## FeF4 (iron tetrafluoride) (P2_1/c, No. 14), evaluated at temperature T = 300 K
r²SCAN+U+rVV10 results
lattice thermal conductivity along the a axis within a single 100 nm grain: 1.4 W/m·K
phonon thermal conductivity in the b direction inside one 100 nm grain: 2.9 W/m·K
lattice thermal conductivity along the c axis within a single 100 nm grain: 3.9 W/m·K

## MgGeN2 (Cm), at 300 K
r2SCAN results
lattice thermal conductivity along the a axis within a single 100 nm grain: 22 W/m·K
phonon thermal conductivity in the b direction inside one 100 nm grain: 39 W/m·K
lattice thermal conductivity along the c axis within a single 100 nm grain: 18 W/m·K

## SrMgSn(PO4)2 (P-1, No. 2), evaluated at temperature T = 300 K
r2SCAN results
lattice thermal conductivity along the a axis within a single 100 nm grain: 1.1 W/m·K
phonon thermal conductivity in the b direction inside one 100 nm grain: 1.2 W/m·K
lattice thermal conductivity along the c axis within a single 100 nm grain: 0.98 W/m·K

## YSiTe3 (P-31m, No. 162), evaluated at temperature T = 600 K
r²SCAN+rVV10 results
lattice thermal conductivity along the a axis within a single 100 nm grain: 1.6 W/m·K
phonon thermal conductivity in the b direction inside one 100 nm grain: 1.6 W/m·K
lattice thermal conductivity along the c axis within a single 100 nm grain: 0.39 W/m·K

## NaBa3BiO6 (R-3c), at 300 K
r2SCAN results
lattice thermal conductivity along the a axis within a single 100 nm grain: 2.2 W/m·K
phonon thermal conductivity in the b direction inside one 100 nm grain: 2.2 W/m·K
lattice thermal conductivity along the c axis within a single 100 nm grain: 2.4 W/m·K

## FeIrBr6 (P-31c), at 600 K
r²SCAN+U+rVV10 results
lattice thermal conductivity along the a axis within a single 100 nm grain: 1.5 W/m·K
phonon thermal conductivity in the b direction inside one 100 nm grain: 1.5 W/m·K
lattice thermal conductivity along the c axis within a single 100 nm grain: 0.31 W/m·K

## CuGa5Te8 (P-42m, No. 111), evaluated at temperature T = 600 K
r²SCAN+rVV10 results
lattice thermal conductivity along the a axis within a single 100 nm grain: 1.8 W/m·K
phonon thermal conductivity in the b direction inside one 100 nm grain: 1.8 W/m·K
lattice thermal conductivity along the c axis within a single 100 nm grain: 1.2 W/m·K

## KCaBe2(BO3)2F (P-31c, No. 163), evaluated at temperature T = 600 K
r2SCAN results
lattice thermal conductivity along the a axis within a single 100 nm grain: 3.0 W/m·K
phonon thermal conductivity in the b direction inside one 100 nm grain: 3.0 W/m·K
lattice thermal conductivity along the c axis within a single 100 nm grain: 1.8 W/m·K

## olivine-type CaYGaO4, evaluated at temperature T = 600 K
r2SCAN results
lattice thermal conductivity along the a axis within a single 100 nm grain: 2.9 W/m·K
phonon thermal conductivity in the b direction inside one 100 nm grain: 4.2 W/m·K
lattice thermal conductivity along the c axis within a single 100 nm grain: 3.5 W/m·K

## KGd2CuSe4 (Cmcm), at 300 K
r²SCAN+rVV10 results
lattice thermal conductivity along the a axis within a single 100 nm grain: 2.4 W/m·K
phonon thermal conductivity in the b direction inside one 100 nm grain: 0.97 W/m·K
lattice thermal conductivity along the c axis within a single 100 nm grain: 1.1 W/m·K

## ZnInAlTeSe3 (P1, No. 1), evaluated at temperature T = 600 K
r²SCAN+rVV10 results
lattice thermal conductivity along the a axis within a single 100 nm grain: 1.8 W/m·K
phonon thermal conductivity in the b direction inside one 100 nm grain: 1.8 W/m·K
lattice thermal conductivity along the c axis within a single 100 nm grain: 1.8 W/m·K

## Ho2O2(CN2) (P-3m1, No. 164), evaluated at temperature T = 300 K
r2SCAN results
lattice thermal conductivity along the a axis within a single 100 nm grain: 7.8 W/m·K
phonon thermal conductivity in the b direction inside one 100 nm grain: 7.8 W/m·K
lattice thermal conductivity along the c axis within a single 100 nm grain: 3.9 W/m·K

## In2GeTe (I-42d, No. 122), evaluated at temperature T = 300 K
r²SCAN+rVV10 results
lattice thermal conductivity along the a axis within a single 100 nm grain: 3.0 W/m·K
phonon thermal conductivity in the b direction inside one 100 nm grain: 3.0 W/m·K
lattice thermal conductivity along the c axis within a single 100 nm grain: 2.4 W/m·K

## BaVO3Cl (Pnma, No. 62), evaluated at temperature T = 600 K
r2SCAN results
lattice thermal conductivity along the a axis within a single 100 nm grain: 0.81 W/m·K
phonon thermal conductivity in the b direction inside one 100 nm grain: 2.6 W/m·K
lattice thermal conductivity along the c axis within a single 100 nm grain: 0.63 W/m·K

## TiSnNbO6 (P-31c, No. 163), evaluated at temperature T = 300 K
r²SCAN+U results
remark: metallic, and in good metals electrons carry most of the heat; the lattice part leaves out scattering by electrons, so may be too high
lattice thermal conductivity along the a axis within a single 100 nm grain: 4.2 W/m·K
phonon thermal conductivity in the b direction inside one 100 nm grain: 4.2 W/m·K
lattice thermal conductivity along the c axis within a single 100 nm grain: 3.0 W/m·K

## In2SeS2 (I4_1md, No. 109), evaluated at temperature T = 300 K
r²SCAN+rVV10 results
lattice thermal conductivity along the a axis within a single 100 nm grain: 1.1 W/m·K
phonon thermal conductivity in the b direction inside one 100 nm grain: 1.1 W/m·K
lattice thermal conductivity along the c axis within a single 100 nm grain: 0.84 W/m·K

## TiSn(PO4)2 (P21/m), at 600 K
r2SCAN results
lattice thermal conductivity along the a axis within a single 100 nm grain: 1.5 W/m·K
phonon thermal conductivity in the b direction inside one 100 nm grain: 2.0 W/m·K
lattice thermal conductivity along the c axis within a single 100 nm grain: 1.2 W/m·K

## SrCaSn2O6 (Pmc21), at 300 K
r2SCAN results
lattice thermal conductivity along the a axis within a single 100 nm grain: 3.5 W/m·K
phonon thermal conductivity in the b direction inside one 100 nm grain: 3.4 W/m·K
lattice thermal conductivity along the c axis within a single 100 nm grain: 3.6 W/m·K

## Ca2MnInO5 (P2_1, No. 4), evaluated at temperature T = 300 K
r²SCAN+U results
lattice thermal conductivity along the a axis within a single 100 nm grain: 3.5 W/m·K
phonon thermal conductivity in the b direction inside one 100 nm grain: 1.3 W/m·K
lattice thermal conductivity along the c axis within a single 100 nm grain: 2.0 W/m·K

## CrNb2O6 (C2/c), at 300 K
r²SCAN+U results
lattice thermal conductivity along the a axis within a single 100 nm grain: 2.7 W/m·K
phonon thermal conductivity in the b direction inside one 100 nm grain: 3.5 W/m·K
lattice thermal conductivity along the c axis within a single 100 nm grain: 5.7 W/m·K

## Cu3VSe2S2 (Cmm2, No. 35), evaluated at temperature T = 600 K
r2SCAN results
lattice thermal conductivity along the a axis within a single 100 nm grain: 2.3 W/m·K
phonon thermal conductivity in the b direction inside one 100 nm grain: 2.3 W/m·K
lattice thermal conductivity along the c axis within a single 100 nm grain: 2.2 W/m·K

## Ho2Be2SiO7 (P-42_1m, No. 113), evaluated at temperature T = 600 K
r2SCAN results
lattice thermal conductivity along the a axis within a single 100 nm grain: 3.1 W/m·K
phonon thermal conductivity in the b direction inside one 100 nm grain: 3.1 W/m·K
lattice thermal conductivity along the c axis within a single 100 nm grain: 2.3 W/m·K

## BaRh2Ge4S6 (Pbca, No. 61), evaluated at temperature T = 600 K
r2SCAN results
lattice thermal conductivity along the a axis within a single 100 nm grain: 1.7 W/m·K
phonon thermal conductivity in the b direction inside one 100 nm grain: 0.96 W/m·K
lattice thermal conductivity along the c axis within a single 100 nm grain: 1.4 W/m·K

## SrCuCrS3 (P2_1/m, No. 11), evaluated at temperature T = 300 K
r2SCAN results
lattice thermal conductivity along the a axis within a single 100 nm grain: 1.2 W/m·K
phonon thermal conductivity in the b direction inside one 100 nm grain: 3.2 W/m·K
lattice thermal conductivity along the c axis within a single 100 nm grain: 1.6 W/m·K

## BaGdAgS3 (Cmcm), at 300 K
r²SCAN+rVV10 results
lattice thermal conductivity along the a axis within a single 100 nm grain: 2.3 W/m·K
phonon thermal conductivity in the b direction inside one 100 nm grain: 1.0 W/m·K
lattice thermal conductivity along the c axis within a single 100 nm grain: 1.4 W/m·K

## Cs2Al2Sb2O7 (P-3m1), at 300 K
r2SCAN results
lattice thermal conductivity along the a axis within a single 100 nm grain: 2.5 W/m·K
phonon thermal conductivity in the b direction inside one 100 nm grain: 2.5 W/m·K
lattice thermal conductivity along the c axis within a single 100 nm grain: 0.86 W/m·K

## SrCdAsH (P6_3mc, No. 186), evaluated at temperature T = 300 K
r2SCAN results
lattice thermal conductivity along the a axis within a single 100 nm grain: 2.4 W/m·K
phonon thermal conductivity in the b direction inside one 100 nm grain: 2.4 W/m·K
lattice thermal conductivity along the c axis within a single 100 nm grain: 1.6 W/m·K

## Ba2Sb2O7 (Imma, No. 74), evaluated at temperature T = 300 K
r2SCAN results
lattice thermal conductivity along the a axis within a single 100 nm grain: 2.4 W/m·K
phonon thermal conductivity in the b direction inside one 100 nm grain: 2.5 W/m·K
lattice thermal conductivity along the c axis within a single 100 nm grain: 2.0 W/m·K

## CuInGeS4 (I-4), at 300 K
r2SCAN results
lattice thermal conductivity along the a axis within a single 100 nm grain: 3.0 W/m·K
phonon thermal conductivity in the b direction inside one 100 nm grain: 3.0 W/m·K
lattice thermal conductivity along the c axis within a single 100 nm grain: 4.7 W/m·K

## CaZnZr2N4 (Cmcm, No. 63), evaluated at temperature T = 300 K
r2SCAN results
lattice thermal conductivity along the a axis within a single 100 nm grain: 3.5 W/m·K
phonon thermal conductivity in the b direction inside one 100 nm grain: 2.0 W/m·K
lattice thermal conductivity along the c axis within a single 100 nm grain: 2.0 W/m·K

## BiScO3 (bismuth scandate) (C2/c, No. 15), evaluated at temperature T = 600 K
r2SCAN results
lattice thermal conductivity along the a axis within a single 100 nm grain: 1.4 W/m·K
phonon thermal conductivity in the b direction inside one 100 nm grain: 1.3 W/m·K
lattice thermal conductivity along the c axis within a single 100 nm grain: 1.4 W/m·K

## BaAu2SiSe3S (P1, No. 1), evaluated at temperature T = 600 K
r²SCAN+rVV10 results
lattice thermal conductivity along the a axis within a single 100 nm grain: 0.73 W/m·K
phonon thermal conductivity in the b direction inside one 100 nm grain: 0.43 W/m·K
lattice thermal conductivity along the c axis within a single 100 nm grain: 0.46 W/m·K